Calculated properties

Ru(PF₂)₂* dissociation into Ru(PF₂)* and PF₂* on Ru(0001)
functional: harmonic transition-state theory on optB88-vdW//rev-vdW-DF2
remark: the same calculation in rev-vdW-DF2 missed its lab check on barriers; the saddle has no imaginary mode on a rigid slab
log10 of the forward rate constant in s⁻¹ (200 °C): 9.6
log10 of the forward rate constant in s⁻¹ (300 °C): 10.1
log10 of the forward rate constant in s⁻¹ (400 °C): 10.5
log10 of the backward rate constant in s⁻¹ (300 °C, per site at unit coverages): 11.4

the reaction Mo((CH3)3CN)2(N(CH3)2)2* → Mo(CH3C(CH2)(CH3)N)((CH3)3CN)(N(CH3)2)2* + H* on Mo(110) precovered with 1.1 (CH3)3CN per nm², 1.75 nm² cell
functional: harmonic transition-state theory on rev-vdW-DF2
remark: this method missed its lab check on clean surfaces' barriers; an adsorbed state may be short-lived; may be too fast, as any rise to the separated fragments isn't counted
log10 of the forward rate constant in s⁻¹ (200 °C): 5.6
log10 of the forward rate constant in s⁻¹ (300 °C): 6.8
log10 of the forward rate constant in s⁻¹ (400 °C): 7.7